Calculated properties

ferroelectric t-PbTiO3(001) (P4mm) between (001)-oriented gold plates with no voltage across them, 17 cation planes, PbO-terminated, fcc Au strained to the film, abrupt single-domain model, at the interface the polarization points away from by r²SCAN+rVV10 (remark: not checked against measurements; the electrode is strained by up to 5.7%) -> areal density of contacts from the film's O to the electrode's Au 6.6 per nm², shortest length of contacts from the film's O to the electrode's Au 2.17 Å, mean length of contacts from the film's O to the electrode's Au 2.17 Å, areal density of contacts from the film's Pb to the electrode's Au 6.6 per nm², shortest length of contacts from the film's Pb to the electrode's Au 2.85 Å, mean length of contacts from the film's Pb to the electrode's Au 2.85 Å
OH-terminated α-cristobalite SiO2(101) with 4.9 single Si-OH groups per nm², band of the O-H stretch of weakly hydrogen-bonded OH bonded to Al and Si (one mode per cell) at the reacting site before the step Al-O-H* + HfCl4 → Al-O-HfCl3* + HCl (earlier: AlMe3 monomer binds at O-H and loses Me as CH4, then H2O replaces the grafted group's Me with OH, releasing CH4 (twice)), computational cell 1.6 nm² in area by r²SCAN+rVV10 (remark: not checked against measurements) -> infrared intensity (per cell, field normal to the surface) 3.8 km/mol
clean Si(001)-(2×1) apart from the reaction site, reaction SiHCl2* → SiHCl* + Cl* (decomposition of an adsorbed fragment; the group's Cl moves to a surface Si atom that is three or more bonds from its site, and its Si atom bonds to a surface Si atom that is two bonds from its site) at the two atoms of one dimer (Si-SiHCl2 and Si-H), slab model with a 2.36 nm² lateral cell by rev-vdW-DF2//r²SCAN+rVV10 (remark: not checked against measurements; the reference surface relaxed to a lower form) -> reaction energy (to the product, at the best site found) -0.70 eV
HfZrO4 (space group Pc), Ga on Hf's site next to La on Hf's site, polar orthorhombic phase, Hf and Zr in alternate (001) planes, charge -1, spin 1/2, about C1 symmetry, nucleus: O with 1 Ga at 1.93 Å, 1 O at 2.09 Å, 1 Zr at 2.13 Å and 1 La at 2.44 Å, 2.09 Å from the atom with the most spin by r²SCAN on HSE06 geometries (remark: this charge is never the stable one; the sign means little, as η is near 1) -> quadrupole coupling eQVzz/h of ¹⁷O 6.03 MHz
monoclinic Ga2O3, defect pair of a carbon-on-oxygen substitution and an iron-on-gallium substitution, charge +1, spin 2, on the Ga site with 6 O at a mean 2.00 Å and the O site with 3 Ga at a mean 1.87 Å, about Cs symmetry by DD-PBE0 on HSE06 geometries (remark: may be spin-contaminated) -> net spin on all the C atoms -0.42 electrons, net spin on all the Fe atoms 4.04 electrons, net spin on all the Ga atoms 0.01 electrons, net spin on all the O atoms 0.37 electrons
non-crystalline In-Ga oxide of metal composition In:Ga = 1:5, O atom (bonded to 3 Ga; 2.57 Å from the defect) at interstitial H (charge -1; as H on metal; nearest metals Ga at 1.6 Å, In at 2.1 Å, Ga at 3.0 Å, Ga at 3.0 Å and Ga at 3.3 Å) by LAK on r²SCAN geometries (remark: such values missed their lab check; a learned potential made the glass; usually not the lowest form at this charge) -> quadrupole coupling C_Q of ¹⁷O 4.01 MHz
bare m-HfO2(-111) surface, one impact of a neutral 50 eV Xe atom, perpendicular impact, aimed 0.80 Å laterally from an O atom lying 1.2 Å beneath the top and 1.59 Å from a Hf atom 1.2 Å beneath the top, 0 K slab by r²SCAN+rVV10 on r²SCAN geometries (remark: not checked against measurements; one trajectory, not a mean) -> lasting energy change (of the relaxed slab and whatever left it, at rest, over the untouched slab and the free projectile) 6.31 eV
rutile O2Sn (space group P4_2/mnm), defect pair of an indium-on-tin substitution and a niobium-on-tin substitution, charge +1, spin 1/2, about Cs symmetry, nucleus: Sn with 6 O at 2.01 to 2.18 Å, 2.18 Å from the atom with the most spin by r²SCAN on HSE06 geometries (remark: the isotropic part lacks core polarization) -> isotropic ¹¹⁹Sn hyperfine coupling a 118 MHz, axial ¹¹⁹Sn hyperfine coupling b (A∥ = a + 2b) 4.82 MHz
a single V adatom on Rh(110) by transition-state theory on PBEsol (remark: the same calculation in r2SCAN+rVV10 missed its lab check on barriers; the adatom is metastable, as it's lower once it enters or rearranges the surface; functionals disagree on its spin) -> rate per path of hopping in the easiest direction (25 °C) 5.3e+09 s⁻¹, rate per path of hopping in the easiest direction (100 °C) 1.7e+10 s⁻¹, rate per path of hopping in the easiest direction (250 °C) 6e+10 s⁻¹
amorphous indium gallium zinc oxide with an atomic ratio of In:Ga:Zn = 1:2:1, In atom (bonded to 6 O; 2.78 Å from the defect) at interstitial H (charge -1; as H on metal; nearest metals Ga at 1.6 Å, Zn at 2.1 Å, In at 2.8 Å, Zn at 3.0 Å and Zn at 3.2 Å) by LAK on r²SCAN geometries (remark: such values missed their lab check, which had only other elements; a learned potential made the glass; usually not the lowest form at this charge; the sign means little, as η is near 1) -> quadrupole coupling C_Q of ¹¹⁵In -104 MHz
bare monoclinic ZrO2(-111), band of the antisymmetric deformation of CH3 bonded to N (mixed with the umbrella of CH3 bonded to N; the lower in wavenumber of 2 such; one mode per cell) at the reacting site after the step SiMe3(NMe2) → SiMe3* + NMe2*, 1.3 nm² cell by DFT-PBEsol (remark: not checked against measurements; the product may have lower forms) -> infrared intensity (per cell, field normal to the surface) 3.8 km/mol
reaction Ni(EtCp)2* → Ni(cyclo[C(CHCH3)CHCHCHCH])(EtCp)* + H* on Al/Ni-terminated NiAl(110) precovered with 4.9 C2H5 per nm², slab area 1.64 × 10⁻¹⁴ cm² per cell by harmonic transition-state theory on RPBE//rev-vdW-DF2 (remark: may be too fast, as any rise to the separated fragments isn't counted; the reactant is unbound in this method, so this means little) -> log10 of the forward rate constant in s⁻¹ (200 °C) 1.1, log10 of the forward rate constant in s⁻¹ (300 °C) 3.2, log10 of the forward rate constant in s⁻¹ (400 °C) 4.7
a-InGaZnO4 (cooling rate 3 K/ps), Zn atom (bonded to 5 O at 1.96 to 2.25 Å), defect-free, melt-quenched sample 6 by HSE06 on r²SCAN geometries (remark: such values missed their lab check; a learned potential made the glass) -> quadrupole coupling C_Q of ⁶⁷Zn 11.4 MHz
the Si vacancy on Si-terminated C11b WSi2(112), top atoms shifted to the lowest form found in the cut's own cell by DFT-r2SCAN (remark: not checked against measurements; may depend on the cell's size; this form of the face wouldn't be stable in equilibrium) -> Vineyard attempt frequency (along [11-1]) 9.1 THz, magnitude of the saddle's imaginary frequency (along [11-1]) 3.3 THz
AsGa, defect pair of a nitrogen-on-arsenic substitution and the hydrogen interstitial, total spin moment of 1 μB in the 0 charge state and 0 μB in the -1 charge state, with a metastable structure in the -1 charge state by HSE06 + one-dimensional multiphonon theory (remark: from an extrapolated curve; other routes probably dominate; such values missed their lab check badly, and real capture can be far faster) -> direct multiphonon capture cross-section at 300 K (hole capture at charge -1) 1.1e-24 cm², direct multiphonon capture cross-section at 450 K (hole capture at charge -1) 4.1e-22 cm², direct multiphonon capture coefficient at 300 K (hole capture at charge -1) 1.6e-17 cm³/s
CH2CC* → CHCC* + H*, Al/Cu-terminated θ-CuAl2(101) by rev-vdW-DF2 (remark: the surface itself rearranges; the barrier may be far too high, as the path may not begin at the reactant's lowest pose) -> C-H distance in the transition state (breaking bond) 1.73 Å, magnitude of the transition state's imaginary frequency (rigid slab) 780 cm-1, net Bader charge on the adsorbate in the transition state -2.03 e, zero-point correction to the forward barrier -0.22 eV
the reaction Cl2* → 2 Cl* on Si-terminated C49-TiSi2(021) (axes a < c < b) by harmonic transition-state theory on rev-vdW-DF2 (remark: this method missed its lab check on barriers; no saddle, as the path falls straight to the products; a reactant or product has no intact minimum) -> log10 of the backward rate constant in s⁻¹ (300 °C, per site at unit coverages) -25.1
phosphorus in place of an tantalum atom in amorphous Ta50C25N25, arithmetic mean over sites by RPBE on r²SCAN geometries (remark: not checked against measurements; a learned potential made the glass; some hops differ from the host atom's; only 2 sites gave a value; sites were chosen for an easy hop of the host's atom) -> binding energy to a neighbouring Ta vacancy (positive if they attract) -0.26 eV, activation energy of the vacancy hop relative to Ta's own (barrier difference less binding) 0.15 eV
V_As+H near the interface of Al2O3 and In-terminated InAs(001), 2.0 Å beneath interface 1 in InAs, upper cation-terminated (001) InAs–Al2O3 interface by HISS (remark: one site in one model; includes a wider rearrangement of the stack; the passivant doesn't stay bonded at the defect; its depth differs with its charge; not checked against measurements) -> binding energy (positive if bound) relative to a free H atom (charge -2 before and after) 4.03 eV
a free-standing (11-20) film of 6 cation layers cut from α (corundum, R-3c) Al2O3, indexed on a 4.8 × 4.8 × 13.0 Å cell, with 1 × (O replaced by 2 Cl) on each face per 36 Å² cell by r²SCAN+rVV10 (remark: not checked against measurements) -> mean bond length in cation layer 1 (counted from the surface, mean of both faces) 1.915 Å, mean bond length in cation layer 2 (counted from the surface, mean of both faces) 1.889 Å, mean bond length in cation layer 3 (counted from the surface, mean of both faces) 1.900 Å
Ta diffusion along the (10-13)[1-210] symmetric tilt grain boundary in hcp Ru by DFT-PBEsol (remark: the same calculation in r2SCAN missed its lab check) -> migration barrier of the pair of substitutional Ta and a vacancy on Ru sites (along [1-210]) 1.55 eV, migration barrier of the pair of substitutional Ta and a vacancy on Ru sites (along [30-3-2]) 3.23 eV
3C-CSi (space group F-43m), defect pair of carbon on the silicon site and an oxygen-on-carbon substitution, 3C polytype, charge +1, spin 1/2, about C3v symmetry, nucleus: Si with 4 C at 1.87 to 1.92 Å, 2.67 Å from the atom with the most spin, mean of 3 alike by PBEsol on HSE06 geometries -> net spin on the atom (in its Voronoi cell) 0.023 electrons
non-crystalline Ga-Zn oxide of metal composition Ga:Zn = 1:1, Ga atom (bonded to 4 O; 3.82 Å from the defect) at interstitial H (charge +1; as a hydroxyl; nearest metals Ga at 2.4 Å, Ga at 2.4 Å, Zn at 2.5 Å, Zn at 2.6 Å and Zn at 2.9 Å) by DFT-r2SCAN (remark: such values missed their lab check; a learned potential made the glass) -> quadrupole coupling C_Q of ⁷¹Ga 22.8 MHz, field-gradient asymmetry η 0.53
Zn/Sn co-substituted GaN in the layered hexagonal phase, kept flat, with cation-site fractions of 8.33% and 8.33%, respectively, zero external stress, random alloy modelled by one Ga40Zn4Sn4N48 SQS by DFT (LDA) (remark: not checked against measurements) -> lattice constant a 3.309 Å, lattice constant c 4.723 Å